DFT results

## otherwise clean InP(110), reaction SiH3* → SiH2* + H* (decomposition of an adsorbed fragment; the group's H moves to a surface P atom that is three or more bonds from its site, and its Si atom bonds to a surface In atom that is two bonds from its site) at two bonded surface atoms (In-SiH3 and P-H), 1.47 nm² cell
r2SCAN+rVV10 results
QTAIM (Bader) charge of the reacting In atom at the transition state: 0.86 e
QTAIM (Bader) charge of the reacting P atom at the transition state: -0.71 e
QTAIM (Bader) charge of the reacting Si atom at the transition state: 1.21 e
QTAIM (Bader) charge of the reacting H atom at the transition state: -0.12 e

## W(110) with an ordered (2×1) O adlayer in triply coordinated sites at θ = 1/2, reaction InMe3 → InMe2* + Me* (dissociative adsorption), 1.13 nm² simulation cell
r2SCAN+rVV10 results
QTAIM (Bader) charge of the reacting In atom at the transition state: 1.30 e
QTAIM (Bader) charge of the reacting C atom at the transition state: -0.40 e

## α-cristobalite SiO$_2$(101) with a single-silanol density of 4.9 nm⁻², reaction Ga-O-H* + InMe3 → Ga-O-InMe2* + CH4 (next cycle's ligand exchange; following O-H* + GaMe3 → O-GaMe2* + CH4 and then O-GaMe2* + H2O → O-GaMe(OH)* + CH4 and then O-GaMe(OH)* + H2O → O-Ga(OH)2* + CH4; the grafted Ga is bonded to one O and one OH of the surface), computational cell spanning 1.63 nm^2
r2SCAN+rVV10 results
remark: the reference surface relaxed to a lower form; the starting fragment isn't quite the equation's; charges from the smooth valence density
Bader charge Q$_B$ (reacting In, TS): 1.34 e
Bader charge Q$_B$ (reacting C, TS): -0.46 e

## otherwise adsorbate-free InN(10$\bar{1}$0) surface, reaction C2H5* → H* + C2H4(g) (β-hydride elimination; the group's β H atom goes to a surface N atom that is three or more bonds from its site) at two bonded surface atoms (In-C2H5 and N-H), 1.61 nm² simulation cell
r2SCAN+rVV10 results
QTAIM (Bader) charge of the reacting In atom at the transition state: 1.46 e
QTAIM (Bader) charge of the reacting N atom at the transition state: -1.36 e
QTAIM (Bader) charge of the reacting H atom at the transition state: 0.29 e